Simulation summary

According to HSE, Mn on Si's site in zinc-blende GeSi in F-43m (remark: unreliable, as a larger cell changes the relaxation energy greatly; this method missed its lab check on levels) has an average phonon energy for electron capture in charge state 0 of 33 meV.

According to DD-RSH-CAM, tantalum at an interstitial site in diamond-cubic germanium (remark: an unsure finite-size correction; a lower state may be missing; unreliable, as a larger cell changes the relaxation energy greatly; this method missed its lab check on levels) has an avg. phonon energy (h⁺ capture at q = 0) of 18 meV.